Simulation summary

Calculations on α-manganese molybdate with r2SCAN+U yield an overpotential for water oxidation to O₂ of 0.87 V, a reaction Gibbs energy ΔG of the OH-to-O step of 2.10 eV, a ΔG_OH* of 1.38 eV and an absolute deviation of the OH* → O* reaction free energy from 1.6 eV of 0.50 eV.
With DFT-r2SCAN, we obtain for Sr2GdOsO6 (space group C2/m) (face: (1 0 0)) an overpotential for water oxidation to O₂ of 1.46 V, a reaction Gibbs energy ΔG of the OH-to-O step of 0.37 eV and a ΔG_OH* of -0.06 eV.
Calculations on SrV4O9 (space group P4/n) (face: (1 1 1), u: V 3) with r2SCAN+U with 3 eV on V yield an overpotential for water oxidation to O₂ of 1.01 V, a reaction Gibbs energy ΔG of the OH-to-O step of 1.06 eV and a ΔG_OH* of 0.04 eV.
Calculations on SnVO4 (space group I4_1md) with r2SCAN+U yield an overpotential for water oxidation to O₂ of 1.32 V, a reaction Gibbs energy ΔG of the OH-to-O step of 0.52 eV and a ΔG_OH* of 0.62 eV.